Task: estimate the PET-MAD-S 1.6 (machine-learned potential) result for ZnCd4S5 (space group R3m) (+2.4% (0001) biaxial strain).
Answer: strain energy E_s 8.388 meV atom⁻¹ and mean in-plane normal stress in the tension-positive convention 2.265 GPa

Task: estimate the TM result for rock-salt SnTe (+1.5% axial strain in the [111] direction).
Answer: strain energy E_s 0.556 meV atom⁻¹ and applied uniaxial stress (σ > 0 for tension) 0.357 GPa

Q: What does DFT-PBEsol give for CuCsF6 (space group R-3) (+1.5% biaxial strain in (10-10), no Poisson relaxation)?
A: The strain energy E_s is -0.309 meV atom⁻¹ and the mean in-plane normal stress in the tension-positive convention is 0.460 GPa.

Task: estimate the DFT-r2SCAN result for a nanosheet of B2NSb (biaxial in-plane strain ε = +1.5%).
Answer: strain energy E_s 4.843 meV atom⁻¹ and mean normal membrane stress (tension positive) 1.573 N/m

Task: estimate the MACE-MPA-0 (machine-learned potential) result for ScAgCu2F8 (space group I-4) (+1.2% biaxial strain in the (001) plane).
Answer: strain energy E_s 1.412 meV atom⁻¹ and mean in-plane normal stress in the tension-positive convention 1.466 GPa

Q: What does PET-OMAD-S (machine-learned potential) give for Sn3Si2 (space group R3m) (+1.6% uniaxial strain along [11-20])?
A: The strain energy E_s is 1.357 meV atom⁻¹ and the applied uniaxial stress (σ > 0 for tension) is 0.970 GPa.

Q: What does CHGNet 0.3.0+D3(BJ) (machine-learned potential) give for NbBi3O7 (space group C222_1) (+1.6% (010) biaxial strain)?
A: The strain energy E_s is 3.149 meV atom⁻¹ and the mean in-plane normal stress in the tension-positive convention is 2.171 GPa.

Q: What does DFT-r2SCAN give for MgPb5Se3Te3 (space group P3m1) (-4.5% biaxial strain in (11-20), no Poisson relaxation) (remark: doubtful: two programs disagree under PBEsol)?
A: The strain energy E_s is 48.99 meV atom⁻¹.

Q: What does PET-OMAD-S (machine-learned potential) give for Al5AgCu4 (space group P4/mmm) (+2.4% axial strain in the [110] direction)?
A: The strain energy E_s is 3.671 meV atom⁻¹ and the applied uniaxial stress (σ > 0 for tension) is 3.199 GPa.

Q: What does DFT-PBEsol give for NbTa3O10 (space group Cm) (-0.8% (001) biaxial strain)?
A: The strain energy E_s is 2.857 meV atom⁻¹ and the mean in-plane normal stress in the tension-positive convention is -3.648 GPa.

Q: What does rVV10 give for C18H18Cl2N2O2 (space group P-1) (-3% (010) biaxial strain)?
A: The strain energy E_s is 1.188 meV atom⁻¹ and the mean in-plane normal stress in the tension-positive convention is -0.674 GPa.

Q: What does DFT-r2SCAN give for LaY3Ge2Mo2O16 (space group C2) (+3% biaxial strain in (010), no Poisson relaxation)?
A: The strain energy E_s is 22.80 meV atom⁻¹ and the mean in-plane normal stress in the tension-positive convention is 9.512 GPa.

Q: What does PET-MAD-S 1.6 (machine-learned potential) give for SnInNi3S2 (space group R-3m) (-0.75% (0001) biaxial strain)?
A: The strain energy E_s is 0.809 meV atom⁻¹ and the mean in-plane normal stress in the tension-positive convention is -1.089 GPa.

Q: What does DFT-r2SCAN give for Sc2Te3 (space group Fddd) (+1.5% biaxial strain in the (100) plane, other dimensions held)?
A: The strain energy E_s is 3.703 meV atom⁻¹ and the mean in-plane normal stress in the tension-positive convention is 1.333 GPa.

Q: What does PET-MAD-S 1.6 (machine-learned potential) give for NbWGe2Si2 (space group C2/m) (+1.6% biaxial strain in the (001) plane)?
A: The strain energy E_s is 8.820 meV atom⁻¹ and the mean in-plane normal stress in the tension-positive convention is 5.866 GPa.

Q: What does r²SCAN+D3(BJ) give for BiSb3S2Se2Te2 (space group Pm) (-2.4% axial strain in the [100] direction)?
A: The strain energy E_s is 3.348 meV atom⁻¹ and the applied uniaxial stress (σ > 0 for tension) is -1.508 GPa.